Relaxed structures from a DFT study of these cases:
- Ti in place of one Ru atom in the top plane of the Ru(10-11) surface
- Ti in place of one Ru atom 0.3 Å below the Ru(10-11) surface
- Ti in place of one Ru atom 2.3 Å below the Ru(10-11) surface
- Ti in place of one Ru atom 4.4 Å below the Ru(10-11) surface

They can include metastable forms, forms that only their symmetry keeps from distorting, and reference structures, such as a clean host or a free molecule. Many lattices were held, and may come from another functional. Learned potentials proposed many of the starting structures, and made any amorphous part.

A slab (59 Ru and 1 Ti atoms), relaxed in rev-vdW-DF2 with the first 20 atoms held:
60
Lattice="8.3445 0 0 -2.6488 7.9129 0 0 0 24.1" pbc="T T F"
Ru 7.756 1.501 5.5
Ru 5.557 3.083 5.5
Ru 3.358 4.666 5.5
Ru 1.16 6.248 5.5
Ru -1.039 7.831 5.5
Ru 4.023 0.952 5.843
Ru 1.825 2.535 5.843
Ru -0.374 4.117 5.843
Ru 5.772 5.7 5.843
Ru 3.573 7.283 5.843
Ru 5.997 1.376 7.556
Ru 3.798 2.958 7.556
Ru 1.6 4.541 7.556
Ru -0.599 6.123 7.556
Ru 5.547 7.706 7.556
Ru 2.264 0.827 7.899
Ru 0.066 2.41 7.899
Ru 6.212 3.992 7.899
Ru 4.013 5.575 7.899
Ru 1.814 7.158 7.899
Ru 4.237 1.25 9.617
Ru 2.037 2.83 9.619
Ru -0.159 4.414 9.617
Ru 5.987 5.996 9.614
Ru 3.786 7.581 9.614
Ru 0.506 0.702 9.963
Ru 6.649 2.287 9.963
Ru 4.45 3.868 9.958
Ru 2.255 5.448 9.958
Ru 0.058 7.031 9.963
Ru 2.48 1.122 11.667
Ru 0.277 2.707 11.667
Ru 6.431 4.299 11.667
Ru 4.228 5.874 11.672
Ru 2.036 7.463 11.667
Ru 7.09 0.573 12.014
Ru 4.899 2.164 12.013
Ru 2.696 3.744 12.022
Ru 0.498 5.332 12.013
Ru -1.707 6.905 12.014
Ru 0.724 1.005 13.775
Ru 6.87 2.57 13.758
Ru 4.669 4.165 13.754
Ru 2.469 5.75 13.754
Ru 0.257 7.33 13.758
Ru 5.323 0.441 14.076
Ru 3.135 2.016 14.063
Ru 0.917 3.612 14.063
Ru -1.271 5.186 14.076
Ru 4.885 6.786 14.081
Ru 7.317 0.891 15.736
Ru 2.936 4.077 15.737
Ru -1.476 7.22 15.737
Ru 5.08 2.464 15.752
Ru 0.725 5.598 15.752
Ru 3.559 0.297 16.035
Ru -0.846 3.469 16.036
Ru 5.326 5.065 16.04
Ru 3.113 6.657 16.04
Ti 1.453 2.016 16.2

A slab (59 Ru and 1 Ti atoms), relaxed in rev-vdW-DF2 with the first 20 atoms held:
60
Lattice="8.3445 0 0 -2.6488 7.9129 0 0 0 24.1" pbc="T T F"
Ru 7.756 1.501 5.5
Ru 5.557 3.083 5.5
Ru 3.358 4.666 5.5
Ru 1.16 6.248 5.5
Ru -1.039 7.831 5.5
Ru 4.023 0.952 5.843
Ru 1.825 2.535 5.843
Ru -0.374 4.117 5.843
Ru 5.772 5.7 5.843
Ru 3.573 7.283 5.843
Ru 5.997 1.376 7.556
Ru 3.798 2.958 7.556
Ru 1.6 4.541 7.556
Ru -0.599 6.123 7.556
Ru 5.547 7.706 7.556
Ru 2.264 0.827 7.899
Ru 0.066 2.41 7.899
Ru 6.212 3.992 7.899
Ru 4.013 5.575 7.899
Ru 1.814 7.158 7.899
Ru 4.238 1.248 9.622
Ru 2.04 2.834 9.618
Ru -0.162 4.415 9.622
Ru 5.988 5.998 9.613
Ru 3.787 7.582 9.613
Ru 0.508 0.705 9.958
Ru 6.652 2.286 9.96
Ru 4.452 3.866 9.96
Ru 2.253 5.449 9.96
Ru 0.056 7.033 9.96
Ru 2.474 1.127 11.659
Ru 0.283 2.704 11.659
Ru 6.423 4.285 11.673
Ru 4.231 5.878 11.667
Ru 2.024 7.451 11.673
Ru 7.092 0.584 12.012
Ru 4.891 2.159 12.021
Ru 2.697 3.747 12.019
Ru 0.494 5.324 12.021
Ru -1.697 6.911 12.012
Ru 4.653 4.178 13.746
Ru 2.484 5.739 13.746
Ru 0.718 0.998 13.754
Ru 6.862 2.577 13.762
Ru 0.265 7.325 13.762
Ru 5.321 0.447 14.079
Ru 3.133 2.03 14.079
Ru 0.93 3.615 14.079
Ru -1.266 5.188 14.079
Ru 4.869 6.764 14.064
Ru 7.3 0.884 15.738
Ru 5.153 2.499 15.748
Ru 0.733 5.68 15.748
Ru -1.479 7.204 15.738
Ti 2.824 3.924 15.9
Ru 3.565 0.359 16.043
Ru 1.34 1.862 16.044
Ru -0.792 3.495 16.043
Ru 5.263 5.101 16.049
Ru 3.165 6.611 16.048

A slab (59 Ru and 1 Ti atoms), relaxed in rev-vdW-DF2 with the first 20 atoms held:
60
Lattice="8.3445 0 0 -2.6488 7.9129 0 0 0 24.1" pbc="T T F"
Ru 7.756 1.501 5.5
Ru 5.557 3.083 5.5
Ru 3.358 4.666 5.5
Ru 1.16 6.248 5.5
Ru -1.039 7.831 5.5
Ru 4.023 0.952 5.843
Ru 1.825 2.535 5.843
Ru -0.374 4.117 5.843
Ru 5.772 5.7 5.843
Ru 3.573 7.283 5.843
Ru 5.997 1.376 7.556
Ru 3.798 2.958 7.556
Ru 1.6 4.541 7.556
Ru -0.599 6.123 7.556
Ru 5.547 7.706 7.556
Ru 2.264 0.827 7.899
Ru 0.066 2.41 7.899
Ru 6.212 3.992 7.899
Ru 4.013 5.575 7.899
Ru 1.814 7.158 7.899
Ru 4.237 1.248 9.62
Ru 2.044 2.839 9.622
Ru -0.162 4.414 9.62
Ru 5.981 5.997 9.605
Ru 3.788 7.576 9.605
Ru 0.508 0.706 9.97
Ru 6.655 2.285 9.958
Ru 4.455 3.869 9.964
Ru 2.255 5.452 9.964
Ru 0.055 7.036 9.958
Ru 2.485 1.128 11.659
Ru 0.281 2.715 11.659
Ru 6.426 4.286 11.672
Ru 4.238 5.887 11.673
Ru 2.024 7.454 11.671
Ru 7.082 0.573 12.006
Ru 4.899 2.166 12.018
Ru 2.694 3.742 12.018
Ru 0.499 5.333 12.018
Ru -1.704 6.898 12.006
Ti 0.719 0.998 13.812
Ru 6.857 2.591 13.773
Ru 4.665 4.17 13.758
Ru 2.474 5.747 13.758
Ru 0.281 7.324 13.773
Ru 5.35 0.453 14.085
Ru 3.138 2.032 14.081
Ru 0.931 3.621 14.08
Ru -1.269 5.217 14.085
Ru 4.866 6.759 14.083
Ru 2.903 4.032 15.741
Ru 7.306 0.914 15.778
Ru 5.126 2.486 15.755
Ru 0.73 5.649 15.755
Ru -1.453 7.219 15.779
Ru 3.578 0.325 16.035
Ru -0.828 3.496 16.035
Ru 5.307 5.078 16.04
Ru 3.13 6.645 16.039
Ru 1.369 1.902 16.055

A slab (59 Ru and 1 Ti atoms), relaxed in rev-vdW-DF2 with the first 20 atoms held:
60
Lattice="8.3445 0 0 -2.6488 7.9129 0 0 0 24.1" pbc="T T F"
Ru 7.756 1.501 5.5
Ru 5.557 3.083 5.5
Ru 3.358 4.666 5.5
Ru 1.16 6.248 5.5
Ru -1.039 7.831 5.5
Ru 4.023 0.952 5.843
Ru 1.825 2.535 5.843
Ru -0.374 4.117 5.843
Ru 5.772 5.7 5.843
Ru 3.573 7.283 5.843
Ru 5.997 1.376 7.556
Ru 3.798 2.958 7.556
Ru 1.6 4.541 7.556
Ru -0.599 6.123 7.556
Ru 5.547 7.706 7.556
Ru 2.264 0.827 7.899
Ru 0.066 2.41 7.899
Ru 6.212 3.992 7.899
Ru 4.013 5.575 7.899
Ru 1.814 7.158 7.899
Ru 4.233 1.25 9.621
Ru 2.043 2.839 9.602
Ru -0.156 4.422 9.602
Ru 5.987 5.993 9.621
Ru 3.796 7.592 9.63
Ru 0.504 0.691 9.958
Ru 6.641 2.279 9.958
Ru 4.455 3.877 9.965
Ru 2.252 5.447 9.963
Ru 0.063 7.038 9.965
Ru 2.491 1.116 11.681
Ti 0.29 2.722 11.675
Ru 6.413 4.299 11.681
Ru 4.224 5.879 11.664
Ru 2.034 7.454 11.664
Ru 7.09 0.578 12.018
Ru 4.906 2.165 12.022
Ru 2.709 3.75 12.027
Ru 0.497 5.344 12.028
Ru -1.703 6.923 12.022
Ru 0.719 0.992 13.779
Ru 6.856 2.581 13.78
Ru 4.674 4.163 13.777
Ru 2.454 5.731 13.76
Ru 0.263 7.338 13.777
Ru 5.322 0.439 14.086
Ru 3.116 2.032 14.082
Ru 0.934 3.62 14.099
Ru -1.264 5.184 14.082
Ru 4.87 6.77 14.085
Ru 7.31 0.883 15.752
Ru 5.116 2.475 15.752
Ru 2.93 4.064 15.763
Ru 0.722 5.653 15.762
Ru -1.478 7.221 15.751
Ru 3.565 0.327 16.049
Ru 5.321 5.068 16.047
Ru 3.113 6.646 16.042
Ru 1.366 1.901 16.055
Ru -0.831 3.483 16.056
